## TiW2CrN2 (P4mm)
r²SCAN results
V/N: 11 Å3/atom

## Ba2SiO2S2 (P21/m)
r²SCAN results
heat of formation: -2.6 eV per atom